DFT results

formula  case  method  remark  result
amorphous HfO2 with 6.7×10¹⁴ OH/cm²  tetrakis(dimethylamido)hafnium adsorbed on a full inhibitor layer of 1,2,4-triazole (bound by triazole + OH* → C2H2N3* + H2O; 4.2 per nm²), simulation cell cross-section 1.19 nm²  transition-state theory on HSE06-D3(BJ)//r2SCAN+rVV10  not checked against measurements; one patch of a glass that a learned potential made; with estimated vibrations  Arrhenius parameter E_a of molecular desorption at 250 °C 1.27 eV; log10 k_des (k_des in s⁻¹) for desorption of the intact molecule at 150 °C 6.9; log10 k_des (k_des in s⁻¹) for desorption of the intact molecule at 250 °C 9.8; log10 k_des (k_des in s⁻¹) for desorption of the intact molecule at 350 °C 11.8
(2×2) oxygen-covered Ru(0001) surface (¼ ML in threefold hcp sites)  tetrakis(ethylmethylamido)hafnium adsorbed, simulation cell cross-section 1.01 nm²  transition-state theory on rev-vdW-DF2//r2SCAN+rVV10  not checked against measurements; crowded by its periodic images  Arrhenius parameter E_a of molecular desorption at 250 °C 2.36 eV; log10 k_des (k_des in s⁻¹) for desorption of the intact molecule at 150 °C -4.7; log10 k_des (k_des in s⁻¹) for desorption of the intact molecule at 250 °C 0.7; log10 k_des (k_des in s⁻¹) for desorption of the intact molecule at 350 °C 4.3; log10 k_des (k_des in s⁻¹) for desorption of the intact molecule at 450 °C 6.9
amorphous SiO2 with 4.1 OH per nm²  HfCl4 adsorbed on a full inhibitor layer of benzotriazole (bound by benzotriazole + OH* → C6H4N3* + H2O; 2.1 per nm²), 1.45 nm² cell  transition-state theory on ωB97M-V//r2SCAN+rVV10  not checked against measurements; one patch of a glass that a learned potential made; the slab has a lower form; with estimated vibrations  Arrhenius parameter E_a of molecular desorption at 250 °C 1.23 eV; log10 k_des (k_des in s⁻¹) for desorption of the intact molecule at 150 °C 2.7; log10 k_des (k_des in s⁻¹) for desorption of the intact molecule at 250 °C 5.5; log10 k_des (k_des in s⁻¹) for desorption of the intact molecule at 350 °C 7.4
clean (100) surface of TiN  HfCl4 adsorbed on a full inhibitor layer of ethanol (bound by EtOH → C2H5O* + ½ H2; 6.7 per nm²), less one molecule per cell,, simulation cell cross-section 1.78 nm²  transition-state theory on r2SCAN+rVV10  not checked against measurements; it binds more strongly between the inhibitors; with estimated vibrations  Arrhenius parameter E_a of molecular desorption at 250 °C 0.42 eV; base-10 logarithm of the Arrhenius A factor for non-dissociative desorption in s⁻¹ at 250 °C 16.5; log10 k_des (k_des in s⁻¹) for desorption of the intact molecule at 150 °C 11.4; log10 k_des (k_des in s⁻¹) for desorption of the intact molecule at 250 °C 12.4; log10 k_des (k_des in s⁻¹) for desorption of the intact molecule at 350 °C 13.0
W(110) (clean surface)  HfCl4 adsorbed on a full inhibitor layer of hexafluoroacetylacetone (enol) (bound by Hhfac → C5HO2F6* + ½ H2; 2.0 per nm²), less one molecule per cell,, simulation cell cross-section 1.48 nm²  transition-state theory on rev-vdW-DF2//r2SCAN+rVV10  not checked against measurements; with estimated vibrations  Arrhenius parameter E_a of molecular desorption at 250 °C 1.98 eV; log10 k_des (k_des in s⁻¹) for desorption of the intact molecule at 150 °C -5.2; log10 k_des (k_des in s⁻¹) for desorption of the intact molecule at 250 °C -0.7; log10 k_des (k_des in s⁻¹) for desorption of the intact molecule at 350 °C 2.3
β-Si3N4(0001) with 6.0 OH and 6.0 NH per nm²  bis(cyclopentadienyl)dimethylhafnium adsorbed, 1.50 nm² cell  transition-state theory on ωB97M-V//r2SCAN+rVV10  not checked against measurements; the slab has a lower form  Arrhenius parameter E_a of molecular desorption at 250 °C 0.65 eV; log10 k_des (k_des in s⁻¹) for desorption of the intact molecule at 150 °C 9.8; log10 k_des (k_des in s⁻¹) for desorption of the intact molecule at 250 °C 11.3; log10 k_des (k_des in s⁻¹) for desorption of the intact molecule at 350 °C 12.3; log10 k_des (k_des in s⁻¹) for desorption of the intact molecule at 450 °C 13.0
amorphous Al2O3 with 7.2×10¹⁴ OH/cm²  Mo(CO)6 adsorbed on a full inhibitor layer of 2,2,6,6-tetramethyl-3,5-heptanedione (enol) (bound by Hthd + OH* → C11H19O2* + H2O; 1.8 per nm²), less one molecule per cell,, simulation cell cross-section 1.11 nm²  transition-state theory on rev-vdW-DF2//r2SCAN+rVV10  not checked against measurements; one patch of a glass that a learned potential made; the slab has a lower form; with estimated vibrations  Arrhenius parameter E_a of molecular desorption at 250 °C 0.45 eV; log10 k_des (k_des in s⁻¹) for desorption of the intact molecule at 150 °C 11.1; log10 k_des (k_des in s⁻¹) for desorption of the intact molecule at 250 °C 12.1; log10 k_des (k_des in s⁻¹) for desorption of the intact molecule at 350 °C 12.8